DFT (PBEsol) run on TiN, Sc substituting for Ti (Sc_Ti) (remark: not checked against measurements) finished: change in defect formation energy at -1.5% volumetric strain under hydrostatic deformation = 86 meV, change in defect formation energy at +1.5% volumetric strain under hydrostatic deformation = -84 meV, E_f(ε) − E_f(0) for biaxial strain ε = -2% in the (001) plane = 193 meV, E_f(ε) − E_f(0) for biaxial strain ε = +2% in the (001) plane = -170 meV, strain-induced shift in formation energy, uniaxial stress along [100], ε = -1% = 40 meV, strain-induced shift in formation energy, uniaxial stress along [100], ε = +1% = -36 meV
a collision-limit estimate on ωB97M-V//PBE0-D3(BJ) run on gas-phase reaction RuCp(dmpd) → Ru(dmpd) + Cp, dmpd: 2,4-dimethylpentadienyl (remark: not checked against measurements; unsure, as CCSD(T) disagrees) finished: log₁₀ of the upper-bound high-pressure-limit rate coefficient in s⁻¹ at 200 °C = -36.7, log₁₀ of the upper-bound high-pressure-limit rate coefficient in s⁻¹ at 300 °C = -26.6, log₁₀ of the upper-bound high-pressure-limit rate coefficient in s⁻¹ at 400 °C = -19.5
r2SCAN ΔSCF run on non-crystalline In–Ga–Zn oxide with [In]:[Ga]:[Zn] = 2:1:1, O atom (of a hydroxyl; neighbours Zn at 1.92 Å (which has 4 O), In at 2.28 Å (6 O), In at 2.33 Å (5 O); H at 0.991 Å; 0.99 Å from the defect) at interstitial H (charge -1; as a hydroxyl; nearest metals Zn at 2.4 Å, Zn at 2.5 Å, In at 2.6 Å, In at 2.8 Å and In at 3.0 Å) (remark: a learned potential made the glass; metals trap two of the electrons, and in HSE06 such forms are almost never as stable as charge +1; without the cell's charged background, about 0.2 eV higher per unit of positive charge) finished: XPS chemical shift ΔEb of the O 1s level relative to its mean in the defect-free film = 1.14 eV
DFT (LDA) run on anion-substituted WZ GaN ([P] = 4.17% of anions), fully relaxed Ga48P2N46 supercell, single-domain (remark: not checked against measurements) finished: C11 = 350 GPa, C12 = 133 GPa, C13 = 96 GPa, C33 = 393 GPa, C44 = 92 GPa
B3LYP-D4/C-PCM with no outer waters run on [In(C2HO4)(H2O)6]²⁺(aq), pentagonal bipyramidal, singlet, ligand bound by 1 carboxyl O, protonated at carboxyl O; ligand, in any protonation state: oxalate finished: highest vibrational wavenumber in the harmonic approximation = 3819 1/cm
HSE06 ΔSCF on r2SCAN+rVV10 geometries run on gaseous (dimethylamino)trimethylsilane (SiMe3(NMe2)), N atom (bonded to 2 C and Si), free molecule finished: N 1s binding energy (referenced to the vacuum level, calibrated to one measured line) = 403.76 eV, N 1s CLS relative to N coordinated to 3 H in an isolated NH3 molecule = -1.75 eV
DFT (r2SCAN) run on a-InGaZnO4 at a low density of 5.53 g/cm³, O atom (bonded to 4 In; 3.01 Å from the defect) at interstitial H (charge +1; as a hydroxyl; nearest metals Zn at 2.5 Å, In at 2.6 Å, In at 2.6 Å, In at 2.7 Å and Ga at 2.9 Å) (remark: such values missed their lab check; a learned potential made the glass) finished: ¹⁷O quadrupolar coupling constant C_Q = 2.17 MHz, quadrupolar asymmetry parameter ηQ = 0.57
one-shot HSE06 on r2SCAN+rVV10 orbitals and geometries run on free-standing (100) film of 5 cation layers cut from body-centred tetragonal (P42/mnm) AlN, indexed with a = 5.3 Å, b = 5.3 Å, c = 3.1 Å, no adsorbates (remark: not checked against measurements; the k-mesh can miss a band edge) finished: mean ionization potential (IP) of the top and bottom surfaces = 6.42 eV, depth of the conduction band minimum below the vacuum level, averaged over both faces = 2.01 eV, calculated energy band gap (counting any surface states) = 4.41 eV
r2SCAN+rVV10 run on platinum ad-atom on a single freestanding sheet of 2H-phase WSe2 (remark: not checked against measurements) finished: neutral-state formation energy with face-centred cubic platinum as the reference phase = 3.42 eV
DFT (r2SCAN) run on C solute at the Σ3 (111)[1-10] STGB in fcc Rh, most favorable segregation site, 1 solute per 0.75 nm² finished: distance between the carbon solute and its closest rhodium neighbor = 1.99 Å, q_Bader of the C solute = -0.59 e, carbon solute atomic volume from Voronoi analysis = 8.0 Å^3
r2SCAN+rVV10 run on polar Pca2₁ Hf0.5Zr0.5O2 containing La on 18.8% of cation sites together with compensating O-site vacancies on 4.69% of O sites, fully relaxed (zero stress), one Hf13Zr13La6O61 SQS realization, single ferroelectric domain, Voigt axes 1 ∥ long lattice vector and 3 ∥ P counted from fluorite (remark: the polar phase is strongly distorted; functionals disagree widely) finished: clamped-ion piezoelectric constant e33 = 0.38 C/m2, e33 − e33^(0), with e33^(0) the clamped-ion term = -0.44 C/m2
LAK + Landauer transport run on asymmetric 33.6° grain boundary (-2 -13 5)/(-3 -3 2) (Σ33) in fcc Au (remark: the same calculation in r2SCAN missed its lab check; a form of nearly equal energy has another resistance) finished: area-normalized resistance = 0.273 fΩ m², mean probability of electron backscattering into the (-2 -13 5) grain for incidence from that grain = 20.5 %, mean probability of electron backscattering into the (-3 -3 2) grain for incidence from that grain = 18.0 %, ballistic Landauer conductance per unit area = 0.7051 ×10¹⁵ S/m²
transition-state theory on rev-vdW-DF2//r2SCAN+rVV10 run on pristine Cu(111), reaction SiMe2(NMe2)2 → C6H17N2Si* + H* (by C-H scission; SiMe2(NMe2)2 = bis(dimethylamino)dimethylsilane), 10 Pa gas pressure, 0.88 nm² cell (remark: this method missed its lab check on sticking probabilities; assumes that the H is carried off) finished: log10 of the net turnover frequency in s⁻¹ at 150 °C, neglecting competing reactions = -1.7, log10 of the net turnover frequency in s⁻¹ at 250 °C, neglecting competing reactions = -1.6, log10 of the net turnover frequency in s⁻¹ at 350 °C, neglecting competing reactions = -1.5, log10 of the net turnover frequency in s⁻¹ at 450 °C, neglecting competing reactions = -1.4
r2SCAN on r2SCAN+rVV10 geometries run on (101) surface of α-cristobalite SiO2 with a single-silanol density of 4.9 nm⁻², N atom (in C5H9N2, which has no bond to the surface; bonded to 3 C; one of 2 alike) of reacted 1,3-dimethylimidazol-2-ylidene (turned into C5H9N2 (with H from the slab, with no bond to the surface)), θ = 0.61 nm⁻² (remark: other products may be lower) finished: ground-state partial charge on N from Bader analysis = -1.33 e, Bader charge of N with the core hole (hole charge included) = -1.20 e, Bader electrons gained by the adsorbate upon core-hole creation (overestimates the charge transfer) = 0.11, max–min spread in initial-state N 1s chemical shifts among like atoms = 0.08 eV
DFT (r2SCAN) run on wz-AlN:Ca,Zr with 16.7% Ca and 16.7% Zr as percentages of all cation sites, (0001) film, -3% epitaxial strain, one Al32Ca8Zr8N48 SQS supercell (remark: not checked against measurements) finished: longitudinal acoustic velocity along c (open circuit) = 8.80 km/s
rev-vdW-DF2 run on the reaction Ir(CH2CHCH2)(CO)2* → Ir(CO)2* + CH2CHCH2* on Ir(211) (remark: this method missed its lab check) finished: forward barrier Ea,fwd, referenced to the adsorbed reactant = 0.35 eV
CCSD(T)//ωB97X-D3(BJ) run on gas-phase DEA reaction SiHFBrI + e⁻ → SiFBrI⁻ + H (remark: not checked against measurements) finished: thermodynamic threshold energy at 0 K = 0.78 eV
CCSD(T)//PBE0-D3(BJ) run on gas-phase reaction RhCp(CO)2 → Rh(CO)2 + Cp (remark: not checked against measurements) finished: reaction enthalpy at 298 K = 394.9 kJ/mol
ωB97M-V//PBE0-D3(BJ) run on gas-phase reaction Mo(OEt)6 + H2O → Mo(OH)(OEt)5 + EtOH (remark: not checked against measurements) finished: reaction enthalpy at 298 K = 23.2 kJ/mol, Gibbs energy change on reaction at 298 K and 1 bar = 10 kJ/mol, Gibbs energy change on reaction at 500 K and 1 bar = 1 kJ/mol, Gibbs energy change on reaction at 700 K and 1 bar = -8 kJ/mol
HSE06 at r2SCAN's lattice run on 4H-SiC, vacancy–N complex (V_C–N_C), 4H structure, net charge -1, Cs-symmetric geometry finished: average distance between the defect N atom and 3 neighboring Si atoms = 1.794 Å
RPBE on r2SCAN+rVV10 geometries run on one Sc atom on free-standing pristine monolayer 1T-PtSe2 (remark: the same calculation in r2SCAN+rVV10 missed its lab check; may not be converged) finished: energy of the transition state for crossing the sheet, with the free atom as zero = -3.30 eV
DFT (r2SCAN) run on monoclinic HfO2 [P2_1/c], Pd substituting for Hf (Pd_Hf), most stable geometry for each charge state (remark: not checked against measurements) finished: defect relaxation volume for q = 0 = -0.6 Å^3, slope of the defect formation energy versus biaxial strain in the (001) plane (tensile positive) for charge state 0 = 85 meV/%, ∂E_form/∂ε for [100] uniaxial loading with free lateral relaxation, tensile strain positive, charge 0 = -7 meV/%
ωB97M-V/SMD//B3LYP-D4 run on the second intermediate in the aqueous cleavage of the Si-N bond of SiH3-NHSiH3 (a cluster model of hydrogen-rich nitride or polysilazane) by water, 3 further explicit waters, in pure water, associative path; at this point: adduct finished: Si–N(leaving group) Wiberg bond index = 0.42, IAO-derived charge of the silicon center = 1.02 e, IAO partial charge of the leaving nitrogen atom = -0.93 e
ωB97M-V//ωB97X-D3(BJ) run on formation of RuHCl2⁺ by gas-phase elimination of atomic Cl from the rearranged molecular ion RuHCl3⁺ (remark: not checked against measurements; a ground state's spin is unsure) finished: E_diss at 0 K = 2.83 eV
RPBE//rev-vdW-DF2 run on CH2C(ads) → CHC(ads) + H(ads) on Si-terminated NiSi2(111) finished: forward barrier Ea,fwd, referenced to the adsorbed reactant = 1.41 eV
r2SCAN+rVV10 run on N3≡Si• dangling bond near the Si3N4/GaN polar-face interfaces, 5.1 Å into the amorphous Si3N4 from interface 2, the N face, (000-1), of GaN against Si3N4, total charge 0, reaction: Si• + HF → Si-F + H (remark: one path at one site in one model; the start was held apart, and is no minimum; the path dips below its start; not checked against measurements) finished: initial-state energy on the reaction path, measured from the bare neutral dangling bond and isolated HF = -0.53 eV
PBEsol on HSE06 geometries run on wurtzite ZnO [P63mc], interstitial N, charge +2, spin 1/2, about Cs symmetry (remark: this charge is never the stable one) finished: total spin-up minus spin-down population of the N atoms = 0.60 electrons, total spin-up minus spin-down population of the O atoms = 0.35 electrons, total spin-up minus spin-down population of the Zn atoms = 0.05 electrons
DFT (r2SCAN) run on RuAl [Pm-3m], freestanding 3.13 nm (100) film, 21-layer slab, Al-terminated on both sides (remark: this method missed its lab check on elements' work functions) finished: WF = 3.17 eV
RPBE ΔSCF on r2SCAN+rVV10 geometries run on clean NiAl(110), N atom (bonded to 2 C and Sn, and to Al of the surface; N-C 1.47 Å, N-Sn 2.45 Å, N-surface Al 1.98 Å; one of 2 alike) of intact adsorbed Sn(NMe2)4, θ = 1.08 nm⁻² (remark: not checked against measurements; partly dissociated, with a bond stretched by over 18%) finished: N 1s core-electron binding energy shift (ΔCEBE) relative to N attached to 2 C and one Sn in gaseous TDMASn, corrected by adding the work function of the surface without adsorbates = -0.78 eV
DFT (r2SCAN) run on Au2Al [Pnma], r2SCAN structure, axes b < a < c finished: ballistic conductance per unit area across the (001) plane = 0.390 ×10¹⁵ S/m², ballistic conductance per unit area across the (100) plane = 0.518 ×10¹⁵ S/m², ballistic conductance per unit area across the (010) plane = 0.589 ×10¹⁵ S/m², ballistic conductance per unit area across the (110) plane = 0.564 ×10¹⁵ S/m², ballistic conductance per unit area across the (101) plane = 0.476 ×10¹⁵ S/m², ballistic conductance per unit area across the (011) plane = 0.567 ×10¹⁵ S/m²
r2SCAN+rVV10//rev-vdW-DF2 run on elementary step CH2C(CH)N* + O* → CHC(CH)N* + OH* on Mo(111) (remark: the same calculation in rev-vdW-DF2 missed its lab check) finished: activation barrier with respect to the separately adsorbed reactants = 1.70 eV
rev-vdW-DF2 run on NH/CoSi2(111) (Si-terminated) finished: Bader net charge Q_ads = -1.28 e, ΔΦ (after minus before adsorption) at one adsorbate per 1.12 nm² = -0.30 eV, maximum harmonic vibrational wavenumber of the adsorbate = 3371 1/cm